First-principles data

With PBEsol ΔSCF on r2SCAN+rVV10 geometries, we obtain for a surface Cu atom (bonded to 9 Cu, and to S of the adsorbate; 0.1 Å above the adsorbate-free surface's top heavy atom; one of 3 alike) beside intact adsorbed SH on clean Cu(111) (1.14 nm⁻² coverage) a Cu 2p3/2 BE (vs. EF, one-point calibration to experiment) of 932.76 eV and a Cu 2p3/2 CLS relative to the substrate component of -0.05 eV.